{"formula": "Ge₅Te₆", "sg": "R-3m", "xc": "r2SCAN with spin-orbit coupling", "inversion energy by r2SCAN (negative if inverted) [eV]": -0.38}
{"formula": "CaGaTiP₃O₁₂", "sg": "R3c", "case": "temperature: 300", "xc": "r2SCAN+U", "lattice thermal conductivity in its best direction at 300 K by the Boltzmann equation in r2SCAN+U [W/(m K)]": 1.87, "mean lattice thermal conductivity with one isotope of each element at 300 K by the Boltzmann equation in r2SCAN+U [W/(m K)]": 1.81, "share of the heat-carrying phonons' scattering that is by four-phonon collisions at 300 K by the Boltzmann equation in r2SCAN+U [%]": 30.3, "free path beyond which half of the heat is carried at 300 K by the Boltzmann equation in r2SCAN+U [nm]": 4.9, "lattice thermal conductivity along a at 300 K by the Boltzmann equation in r2SCAN+U [W/(m K)]": 1.87, "lattice thermal conductivity along b at 300 K by the Boltzmann equation in r2SCAN+U [W/(m K)]": 1.87}
{"formula": "SnSe₂ (tin diselenide)", "sg": "Fd-3m", "xc": "r2SCAN meta-GGA", "bulk modulus [GPa]": 37}
{"formula": "Sc2NiGe", "sg": "P21/m", "xc": "r2SCAN, with independent particles", "film's extinction coefficient k at 365 nm": 2.21, "film's refractive index n at 365 nm": 2.27}
{"formula": "Ni₂ErGe₂", "sg": "I4/mmm", "xc": "r2SCAN meta-GGA", "phonon-limited resistivity at 300 K along the best direction [μΩ cm]": 15.48}
{"formula": "FeOF (iron oxyfluoride)", "sg": "P4₂/m", "xc": "r2SCAN+U", "largest atomic moment [μB]": 3.88, "magnetisation [T]": 0.00, "lead of parallel spins over the best other order [meV per magnetic atom]": -213, "observed": "FeOF (tetragonal, P42/mnm): ordered moment = 4.8 μB (for Fe, neutron diffraction)"}
{"formula": "Rh₂BaSi₂(100) slab", "sg": "P2₁/c", "xc": "r2SCAN meta-GGA", "surface energy [J/m²]": 1.3}
{"formula": "SbO₅P", "sg": "P2₁2₁2₁", "xc": "Boltzmann equation in r2SCAN", "share of the lattice thermal conductivity that is tunnelling between modes at 300 K by the Boltzmann equation in r2SCAN [%]": 3.83, "ratio of the best direction's lattice thermal conductivity to the worst's at 300 K by the Boltzmann equation in r2SCAN": 2.32, "lattice thermal conductivity in its worst direction at 300 K by the Boltzmann equation in r2SCAN [W/(m K)]": 4.30, "mean width of the phonons, as a share of their frequency, at 300 K by the Boltzmann equation in r2SCAN [%]": 1.12, "mean lattice thermal conductivity in r2SCAN at 300 K [W/(m K)]": 6.73}